First-principles data

V2IrTe6 (C2/m, No. 12), (1 1 0) face, d_slab = 7.7 Å; hybrid DFT (HSE06); total magnetic moment per atom: 0.35 μ_B/atom
chalcopyrite AgGaSe2, Al_Ga, 1 out of 10; DFT (PBEsol); ΔE_sub: -0.64 eV
Y3AgZn2 (P4/mmm, No. 123), (1 0 1) face, d_slab = 10.1 Å; PET-OMAD-S (machine-learned potential); surface formation energy: 1.28 J/m2
ordered Mg2Si0.25Sn0.75 (Pm-3m, No. 221); evGW0@r2SCAN; calculated energy band gap: 0.38 eV
BaAl2Se4 (Cccm, No. 66); hybrid DFT (HSE06); calculated energy band gap: 4.05 eV
AuAg8 (I4/mmm, No. 139), (1 0 0) face, d_slab = 17.2 Å; r2SCAN+SOC; density of states within about 0.2 eV of the Fermi energy: 0.320 states/eV per atom
Ba2Nb2O7 (Cmc21), Hf substituting for Nb (6-fold site), 1 in 8; DFT (LDA) (remark: doubtful: it includes the strain energy of another functional's geometry); ΔE_sub: 0.45 eV
PtAg3HgCu3 (Pmmm, No. 47); r2SCAN-L (remark: doubtful: it includes the strain energy of another functional's geometry); heat of formation: 0.09 eV atom⁻¹
Ca2PF (Pmmn, No. 59); hybrid DFT (HSE06); calculated lowest direct bandgap: 1.950 eV
BaPt4Si4 (I4/m, No. 87), (0 0 1) face, d_slab = 6.9 Å; MS0 (remark: doubtful: it includes the strain energy of another functional's geometry); surface formation energy: 1.20 J/m2
TaNbPdS6 (Cm, No. 8); r2SCAN+D3(BJ); mass per unit volume: 5.469 g cm⁻³; average nearest-neighbor distance ⟨dNN⟩: 2.399 Å; cell length a: 11.82 Å; b-axis length: 3.277 Å; unit-cell parameter c: 9.953 Å; β angle of the conventional unit cell: 115.5 °
Nb6VPt (I4/mmm, No. 139), neutral Nb_Pt, 32-atom supercell, referenced to the pure elements; r2SCAN+SOC (remark: doubtful: it includes the strain energy of another functional's geometry); formation enthalpy: 1.25 eV
Ca2Zn2SiGe (P-6m2, No. 187), (11-20) face, d_slab = 6.3 Å; HSEsol; calculated energy band gap: 0.00 eV
CoNi2Pd4Sb (P4/mmm, No. 123); SOGGA11; density of states within about 0.4 eV of the Fermi energy: 1.203 states/eV per atom; DOS spin polarization near EF: -54.49 %; maximum spin magnetic moment on a single atom: 2.016 μB
Y4AuAg3 (P4/mmm, No. 123), neutral Y_i, 32-atom supercell, referenced to the pure elements; DFT (PBEsol); formation enthalpy: 3.39 eV
M'-YTaO4 (P2/c), In substituting for Ta, 1 in 4; DFT (PBEsol); ΔE_sub: 9.18 eV
CaTaGe (P4/nmm, No. 129), (1 0 1) face, d_slab = 10.8 Å; DFT (PBEsol); surface formation energy: 1.79 J/m2
InGa3Te2Se2 (R3m, No. 160); HSE06+D3(BJ); calculated widest gap in the density of states around EF: 0.911 eV; calculated E_LUMO − E_HOMO: 0.911 eV
ordered NbW0.5Mo0.5 (F-43m, No. 216), neutral V_Nb (next to 4 Mo and 4 Nb), 32 atoms per supercell; DFT (r2SCAN); mean radial shift ⟨Δr⟩ of the defect's first neighbours (negative if inward): -0.075 Å; maximum host-atom displacement Δr_max: 0.126 Å
YIrZn (Cmcm); DFT (LDA) (remark: doubtful: it includes the strain energy of another functional's geometry); heat of formation: -0.65 eV atom⁻¹
TiTaAl4 (I-4m2, No. 119), neutral N_i, 24-atom supercell, referenced to the pure elements; DFT (PBEsol); formation enthalpy: -0.97 eV
CsNiF3 (R3m, No. 160), neutral V_Cs (site 1 of 2), 30 atoms per supercell; DFT (r2SCAN) (remark: doubtful: the moment doesn't fit the electron count, so bands are partly filled on this k-mesh); calculated widest gap in the density of states around EF: 2.731 eV; calculated E_LUMO − E_HOMO: 0.000 eV
Mn2NiO8 (P-3, No. 147), freestanding sheet, 2 monolayers; r2SCAN+rVV10; cleavage energy Ecl: 0.32 J/m2
Pb3SnSe3Te (P4mm), neutral Pb vacancy (site 2 of 3), 32-atom cell; r2SCAN+rVV10; mean radial shift ⟨Δr⟩ of the defect's first neighbours (negative if inward): -0.005 Å; maximum host-atom displacement Δr_max: 0.182 Å